β-TeO₂, electron self-trapping by r²SCAN+rVV10 (remark: no self-trapped carrier was found) → trapping energy 0.00 eV
CdBe₂Se₃ (Fdd2), self-trapped hole (STH) by r2SCAN meta-GGA (remark: no self-trapped carrier was found) → trapping energy 0.00 eV
Li2O2 (C2/m), self-trapped electron by r2SCAN meta-GGA → trapping energy 2.15 eV, level below conduction band 3.69 eV, distortion energy 1.54 eV, hopping barrier 0.79 eV
SrC2O2N2 (R3c), self-trapped hole by r2SCAN meta-GGA → trapping energy 0.55 eV, level above valence band 1.32 eV, distortion energy 0.77 eV, hopping barrier 0.05 eV
Ba₃Bi₂(PO₄)₄ (C2/c), electron self-trapping by r2SCAN meta-GGA → trapping energy 1.32 eV, level below conduction band 2.93 eV, distortion energy 1.61 eV, hopping barrier 0.13 eV
MgGeO3 (Pbca), self-trapped hole by r2SCAN meta-GGA → trapping energy 0.96 eV, level above valence band 2.26 eV, distortion energy 1.30 eV, hopping barrier 0.42 eV
Rb₂Hg₃S₄ (Ibam), self-trapped hole (STH) by r²SCAN+rVV10 → trapping energy 0.24 eV, level above valence band 0.68 eV, distortion energy 0.44 eV
Sr₂Al₆O₁₁ (Pnnm), electron self-trapping by r2SCAN meta-GGA (remark: no self-trapped carrier was found) → trapping energy 0.00 eV
Ruddlesden-Popper SrLa2Al2O7 (I4/mmm), self-trapped electron by r2SCAN meta-GGA (remark: no self-trapped carrier was found) → trapping energy 0.00 eV
Ca₅MgTe₆ (C2/m), electron self-trapping by r²SCAN+rVV10 (remark: no self-trapped carrier was found) → trapping energy 0.00 eV
Ruddlesden–Popper Ba₃Zr₂O₇, self-trapped hole (STH) by r2SCAN meta-GGA → trapping energy 0.53 eV, level above valence band 1.59 eV, distortion energy 1.06 eV, hopping barrier 0.10 eV
SrYF₅ (C2/c), electron self-trapping by r2SCAN meta-GGA → trapping energy 1.15 eV, level below conduction band 2.73 eV, distortion energy 1.58 eV, hopping barrier 0.43 eV
MgTi₂O₂(PO₄)₂ (P2₁/c), electron self-trapping by r2SCAN meta-GGA → trapping energy 0.78 eV, level below conduction band 1.72 eV, distortion energy 0.94 eV, hopping barrier 0.29 eV
MgZnTe₂ (I4̄2d), electron self-trapping by r²SCAN+rVV10 (remark: no self-trapped carrier was found) → trapping energy 0.00 eV
CdZn4O5 (I-4m2), self-trapped hole by r2SCAN meta-GGA (remark: no self-trapped carrier was found) → trapping energy 0.00 eV
Y₂Mo₄O₁₅ (P2₁/c), self-trapped hole (STH) by r2SCAN meta-GGA → trapping energy 0.76 eV, level above valence band 2.01 eV, distortion energy 1.25 eV, hopping barrier 0.45 eV
Li2HfF6 (P-31m), self-trapped hole by r2SCAN meta-GGA → trapping energy 2.02 eV, level above valence band 4.58 eV, distortion energy 2.56 eV, hopping barrier 0.14 eV
ZnSb₂O₆ (P4₂/mnm), self-trapped hole (STH) by r2SCAN meta-GGA → trapping energy 0.23 eV, level above valence band 1.10 eV, distortion energy 0.87 eV, hopping barrier 0.08 eV
Ag2CdSnSe3S (Cm), self-trapped hole by r²SCAN+rVV10 (remark: no self-trapped carrier was found) → trapping energy 0.00 eV
alpha-GaTe, self-trapped hole (STH) by r²SCAN+rVV10 (remark: no self-trapped carrier was found) → trapping energy 0.00 eV
wolframite-type InVO4 (P2/c), self-trapped electron by r2SCAN meta-GGA → trapping energy 0.14 eV, level below conduction band 0.50 eV, distortion energy 0.36 eV
In₆MoO₁₂ (R3̄), self-trapped hole (STH) by r2SCAN meta-GGA → trapping energy 0.85 eV, level above valence band 2.11 eV, distortion energy 1.26 eV, hopping barrier 0.16 eV
Zn(NH3)CO3 (Pna21), self-trapped hole by r²SCAN+rVV10 → trapping energy 0.72 eV, level above valence band 1.88 eV, distortion energy 1.16 eV, hopping barrier 0.32 eV
AgGaTe₂ (I4̄2d), electron self-trapping by r²SCAN+rVV10 (remark: no self-trapped carrier was found) → trapping energy 0.00 eV
Ca₂TiSnSi₂O₁₀ (P1̄), electron self-trapping by r2SCAN meta-GGA → trapping energy 0.92 eV, level below conduction band 1.94 eV, distortion energy 1.02 eV
alpha-CuAlCl₄, electron self-trapping by r2SCAN meta-GGA → trapping energy 0.64 eV, level below conduction band 2.43 eV, distortion energy 1.79 eV
SrGa2As2 (P2/m), self-trapped electron by r2SCAN meta-GGA (remark: no self-trapped carrier was found) → trapping energy 0.00 eV
CuGaTeS (Cc), self-trapped hole by r2SCAN meta-GGA (remark: no self-trapped carrier was found) → trapping energy 0.00 eV
guanajuatite (Bi₂Se₃), electron self-trapping by r²SCAN+rVV10 (remark: no self-trapped carrier was found) → trapping energy 0.00 eV
HgBeTe₂ (I4̄2d), electron self-trapping by r²SCAN+rVV10 (remark: no self-trapped carrier was found) → trapping energy 0.00 eV
K2MgH4 (I4/mmm), self-trapped electron by r2SCAN meta-GGA (remark: no self-trapped carrier was found) → trapping energy 0.00 eV
Mg₄TeSe₂S (P4̄m2), electron self-trapping by r²SCAN+rVV10 (remark: no self-trapped carrier was found) → trapping energy 0.00 eV